chlorinated monoclinic HfO2(-111), with 9.2 Cl per nm², top Hf atom (originally bonded to 4 O and 3 Cl) carrying 4 CF3COO (the surface has 4 Cl fewer), 1.31 nm² cell / r²SCAN+rVV10 (remark: includes the strain of a crowded layer) / net Bader charge on the Hf atom 2.75 e / combined Bader charge of the ligands -2.97 e / Δz(Hf), outward positive 2.50 angstrom / shortest hafnium–surface bond length 2.07 angstrom / number of remaining Hf–surface bonds 3
F-terminated m-HfO2(-111) (18.3 F nm⁻²), top Hf atom (originally bonded to 6 F; already out on the surface, 6.3 Å from its lattice site) carrying 3 CF3COO (the surface has 3 F fewer), on a reconstructed surface, cell area 1.31 nm² / r²SCAN+rVV10 (remark: includes a rearrangement of the surface; the surface has many rebuilt forms, and lower ones may exist; the surface is metastable, as it has a lower form) / net Bader charge on the Hf atom 2.88 e / combined Bader charge of the ligands -2.13 e / Δz(Hf), outward positive -0.39 angstrom / shortest hafnium–surface bond length 2.17 angstrom / number of remaining Hf–surface bonds 2